First-principles data

| Crystal | Case | Functional | Greatest force pulling the departing fragment back [eV/Å] | Rise of the departing fragment at the greatest force [Å] |
|---|---|---|---|---|
| fluorinated anatase TiO2(101), with 5.2 terminal F and 5.2 bridging F per nm² | recoil ejection of TiF from the surface, one trajectory at a recoil energy of 24.8 eV, collective outward-normal kick to TiF including bridging ligands, 5 Ti-O and 1 F-Ti surface bonds, Ti 2.80 Å below the highest atom, 1.16 nm² cell, 0 K, departing species defined as the kicked atoms and any ligands hanging on them, excluding any that split off | r2SCAN molecular dynamics | 6.88 | 1.41 |
| monolayer of MoS2, then modified (added Cl: 2.9 per nm²) | recoil ejection of MoCl3 from the surface, kick along the outward normal to the group MoCl3 as a whole, which has 2 Mo-S bonds to the surface and whose Mo lies 2.06 Å below the highest atom, 1.40 nm² cell at 0 K, one trajectory after a recoil of 1.534 eV, the departing fragment being the kicked atoms with any ligands that hung on them, less any that have broken away | r2SCAN molecular dynamics | 1.67 | 0.46 |